Relaxed structures from a DFT study of Li on Zn's site next to Si on Zn's site in ZnO (P63mc)

They can include metastable forms, forms that only their symmetry keeps from distorting, and reference structures, such as a clean host or a free molecule. Many lattices were held, and may come from another functional. Learned potentials proposed many of the starting structures, and made any amorphous part.

A supercell with the defect (1 Li, 36 O, 1 Si and 34 Zn atoms, charge +1), relaxed in r2SCAN:
72
Lattice="1.6177 -8.4059 -5.2115 -1.6177 8.4059 -5.2115 9.7063 0 -5.2115" pbc="T T T"
O 8.133 -0.939 -13.66
Zn 9.694 -1.903 -12.963
Zn 8.088 0.935 -13.023
O 8.102 -4.677 -11.059
O 6.453 3.736 -11.055
O 9.723 -1.871 -11.046
O 6.469 -1.848 -11.035
O 4.84 0.924 -11.036
O 8.09 0.942 -11.048
O 8.097 6.542 -11.044
Zn 6.491 -3.735 -10.452
Zn 1.625 -0.945 -10.473
Zn 4.848 -0.939 -10.475
Zn 8.082 4.663 -10.455
Zn 9.707 -3.701 -10.409
Zn 8.14 -0.935 -10.433
Zn 3.221 1.882 -10.435
Zn 6.475 1.865 -10.435
Zn 4.855 4.675 -10.401
O 6.459 -3.721 -8.465
O 3.228 1.863 -8.456
O 1.618 4.68 -8.475
O 8.095 4.676 -8.471
O 8.076 -6.551 -8.442
O 9.707 -3.75 -8.427
O 3.24 -3.444 -8.368
O 1.889 -1.092 -8.362
O 4.605 -1.077 -8.367
O 8.054 -0.926 -8.441
O 0.029 1.831 -8.446
O 6.45 1.834 -8.449
O 4.854 4.675 -8.427
Zn 9.728 -1.853 -7.852
Zn 6.449 -7.47 -7.821
Zn 1.576 -4.665 -7.8
Zn 4.888 -4.66 -7.801
Zn 8.084 -4.678 -7.825
Si 3.248 -1.872 -7.807
Zn 6.5 -1.892 -7.8
Zn 1.636 0.947 -7.752
Zn 8.107 0.947 -7.822
Zn 4.83 0.973 -7.799
Zn 0.005 3.718 -7.818
Zn 3.229 3.742 -7.811
Zn 6.477 3.723 -7.824
Zn 1.576 6.557 -7.848
Zn 4.865 6.555 -7.818
O 3.291 -1.897 -6.164
O 3.234 -7.488 -5.821
O 1.625 -4.66 -5.846
O 4.843 -4.648 -5.844
O 6.457 -1.862 -5.842
O 1.628 0.91 -5.835
O 4.841 0.928 -5.845
O 8.089 0.938 -5.845
O 0.017 3.732 -5.823
O 3.231 3.737 -5.817
O 1.624 6.534 -5.849
Zn 1.619 4.676 -5.266
Zn 1.615 -6.536 -5.214
Zn 3.221 -3.729 -5.221
Li 1.56 -0.906 -5.208
Zn 4.846 -0.923 -5.224
Zn 8.094 -0.928 -5.218
Zn 0.035 1.83 -5.221
Zn 3.197 1.843 -5.202
Zn 6.47 1.867 -5.21
O 1.615 -0.934 -3.255
O 4.842 -0.939 -3.263
O 0.02 1.911 -3.228
O 3.211 1.911 -3.215
Zn 1.611 0.893 -2.623

A supercell with the defect (1 Li, 36 O, 1 Si and 34 Zn atoms, charge +1), relaxed in HSE06:
72
Lattice="1.6177 -8.4059 -5.2115 -1.6177 8.4059 -5.2115 9.7063 0 -5.2115" pbc="T T T"
O 8.134 -0.941 -13.656
Zn 9.695 -1.906 -12.959
Zn 8.093 0.933 -13.022
O 8.1 -4.676 -11.056
O 6.456 3.735 -11.052
O 9.719 -1.868 -11.042
O 6.464 -1.85 -11.036
O 4.841 0.922 -11.036
O 8.09 0.941 -11.046
O 8.098 6.543 -11.043
Zn 6.488 -3.735 -10.451
Zn 1.627 -0.945 -10.483
Zn 4.844 -0.941 -10.483
Zn 8.084 4.665 -10.452
Zn 9.708 -3.7 -10.409
Zn 8.134 -0.935 -10.432
Zn 3.222 1.879 -10.434
Zn 6.475 1.864 -10.435
Zn 4.857 4.674 -10.402
O 6.463 -3.724 -8.462
O 3.228 1.863 -8.454
O 1.617 4.681 -8.479
O 8.094 4.675 -8.466
O 8.08 -6.552 -8.44
O 9.709 -3.75 -8.426
O 3.241 -3.442 -8.368
O 1.893 -1.095 -8.36
O 4.603 -1.08 -8.367
O 8.05 -0.927 -8.438
O 0.033 1.829 -8.443
O 6.448 1.833 -8.447
O 4.855 4.674 -8.428
Zn 9.726 -1.852 -7.854
Zn 1.575 6.559 -7.86
Zn 6.452 -7.47 -7.824
Zn 1.573 -4.665 -7.799
Zn 4.893 -4.66 -7.797
Zn 8.09 -4.68 -7.823
Si 3.249 -1.873 -7.809
Zn 6.501 -1.898 -7.796
Zn 8.104 0.945 -7.821
Zn 4.828 0.975 -7.797
Zn 0.006 3.717 -7.822
Zn 3.228 3.745 -7.815
Zn 6.474 3.723 -7.822
Zn 4.864 6.554 -7.821
Zn 1.64 0.946 -7.748
O 3.296 -1.9 -6.17
O 1.623 6.534 -5.857
O 3.235 -7.487 -5.821
O 1.624 -4.661 -5.845
O 4.845 -4.65 -5.842
O 6.46 -1.862 -5.839
O 1.626 0.912 -5.831
O 4.843 0.931 -5.844
O 8.09 0.938 -5.842
O 0.016 3.735 -5.824
O 3.229 3.738 -5.82
Zn 1.619 4.679 -5.274
Zn 1.618 -6.538 -5.213
Zn 3.221 -3.73 -5.228
Li 1.537 -0.892 -5.201
Zn 4.848 -0.921 -5.23
Zn 8.096 -0.928 -5.216
Zn 0.032 1.833 -5.22
Zn 3.198 1.844 -5.202
Zn 6.473 1.869 -5.209
O 1.611 -0.931 -3.253
O 4.842 -0.938 -3.268
O 0.017 1.911 -3.226
O 3.214 1.912 -3.214
Zn 1.612 0.897 -2.627

A supercell with the defect (1 Li, 36 O, 1 Si and 34 Zn atoms, charge +1), relaxed in PBEsol:
72
Lattice="1.6177 -8.4059 -5.2115 -1.6177 8.4059 -5.2115 9.7063 0 -5.2115" pbc="T T T"
O 8.13 -0.939 -13.659
Zn 9.689 -1.907 -12.961
Zn 8.089 0.934 -13.02
O 8.1 -4.678 -11.058
O 6.457 3.735 -11.054
O 9.719 -1.871 -11.045
O 6.467 -1.848 -11.037
O 4.841 0.925 -11.039
O 8.091 0.941 -11.046
O 8.096 6.543 -11.043
Zn 6.489 -3.733 -10.452
Zn 1.625 -0.943 -10.474
Zn 4.847 -0.938 -10.478
Zn 8.083 4.665 -10.453
Zn 9.704 -3.701 -10.409
Zn 8.138 -0.936 -10.432
Zn 3.223 1.88 -10.435
Zn 6.476 1.865 -10.435
Zn 4.859 4.674 -10.402
O 6.462 -3.723 -8.466
O 3.228 1.864 -8.457
O 1.617 4.68 -8.476
O 8.093 4.674 -8.471
O 8.077 -6.551 -8.442
O 9.708 -3.748 -8.428
O 3.242 -3.457 -8.374
O 1.879 -1.087 -8.364
O 4.616 -1.072 -8.372
O 8.054 -0.926 -8.442
O 0.027 1.831 -8.446
O 6.45 1.834 -8.449
O 4.854 4.675 -8.429
Zn 1.574 6.558 -7.851
Zn 6.45 -7.471 -7.823
Zn 1.573 -4.667 -7.798
Zn 4.893 -4.663 -7.8
Zn 8.088 -4.679 -7.823
Si 3.25 -1.873 -7.809
Zn 6.504 -1.896 -7.797
Zn 9.728 -1.852 -7.848
Zn 8.106 0.946 -7.821
Zn 1.636 0.953 -7.751
Zn 4.83 0.977 -7.797
Zn 0.005 3.718 -7.819
Zn 3.229 3.745 -7.812
Zn 6.475 3.723 -7.822
Zn 4.863 6.555 -7.818
O 3.295 -1.9 -6.154
O 1.623 6.535 -5.851
O 3.233 -7.485 -5.82
O 1.623 -4.659 -5.845
O 4.848 -4.65 -5.844
O 6.462 -1.863 -5.841
O 1.625 0.913 -5.835
O 4.84 0.929 -5.844
O 8.088 0.94 -5.844
O 0.015 3.734 -5.826
O 3.232 3.738 -5.82
Zn 1.619 4.677 -5.27
Zn 1.614 -6.535 -5.213
Zn 3.225 -3.733 -5.223
Li 1.558 -0.905 -5.208
Zn 4.852 -0.924 -5.226
Zn 8.095 -0.926 -5.216
Zn 0.035 1.834 -5.221
Zn 3.195 1.845 -5.203
Zn 6.47 1.867 -5.208
O 1.611 -0.932 -3.252
O 4.841 -0.94 -3.266
O 0.019 1.909 -3.229
O 3.211 1.909 -3.217
Zn 1.611 0.893 -2.62

A supercell with the defect (1 Li, 36 O, 1 Si and 34 Zn atoms, charge +1), relaxed in RPBE:
72
Lattice="1.6177 -8.4059 -5.2115 -1.6177 8.4059 -5.2115 9.7063 0 -5.2115" pbc="T T T"
O 8.137 -0.941 -13.664
Zn 9.7 -1.898 -12.958
Zn 8.085 0.935 -13.026
O 8.108 -4.673 -11.06
O 6.449 3.738 -11.054
O 8.096 6.543 -11.057
O 9.762 -1.855 -11.037
O 6.477 -1.842 -11.027
O 4.836 0.928 -11.029
O 8.093 0.94 -11.05
Zn 6.492 -3.734 -10.457
Zn 1.619 -0.944 -10.461
Zn 4.852 -0.936 -10.465
Zn 8.085 4.662 -10.463
Zn 9.711 -3.693 -10.409
Zn 8.16 -0.938 -10.434
Zn 3.213 1.892 -10.439
Zn 6.478 1.866 -10.438
Zn 4.852 4.679 -10.395
O 6.454 -3.717 -8.468
O 6.451 1.832 -8.45
O 3.222 1.86 -8.458
O 1.616 4.68 -8.467
O 8.099 4.682 -8.478
O 8.071 -6.55 -8.441
O 9.708 -3.752 -8.424
O 3.238 -3.442 -8.362
O 1.877 -1.087 -8.369
O 4.604 -1.073 -8.36
O 8.055 -0.924 -8.442
O 0.031 1.824 -8.449
O 4.854 4.676 -8.419
Zn 9.738 -1.847 -7.865
Zn 6.443 -7.47 -7.816
Zn 1.584 -4.663 -7.806
Zn 4.88 -4.656 -7.801
Zn 8.078 -4.673 -7.827
Si 3.238 -1.865 -7.8
Zn 6.494 -1.884 -7.801
Zn 4.83 0.97 -7.803
Zn 8.113 0.951 -7.824
Zn 0.005 3.709 -7.815
Zn 3.228 3.739 -7.806
Zn 6.484 3.723 -7.828
Zn 1.57 6.558 -7.839
Zn 4.867 6.56 -7.813
Zn 1.633 0.937 -7.747
O 3.249 -1.872 -6.149
O 3.232 -7.49 -5.83
O 1.626 -4.657 -5.847
O 4.834 -4.634 -5.84
O 6.444 -1.857 -5.839
O 1.634 0.864 -5.826
O 4.84 0.929 -5.844
O 8.087 0.94 -5.845
O 0.02 3.719 -5.818
O 3.23 3.73 -5.81
O 1.624 6.534 -5.841
Zn 1.618 4.673 -5.256
Zn 1.616 -6.533 -5.219
Zn 3.213 -3.71 -5.213
Li 1.601 -0.932 -5.228
Zn 4.83 -0.923 -5.216
Zn 8.09 -0.93 -5.224
Zn 0.048 1.812 -5.223
Zn 3.19 1.834 -5.201
Zn 6.468 1.869 -5.21
O 1.623 -0.943 -3.309
O 4.839 -0.941 -3.255
O 0.028 1.91 -3.231
O 3.205 1.912 -3.213
Zn 1.612 0.872 -2.632
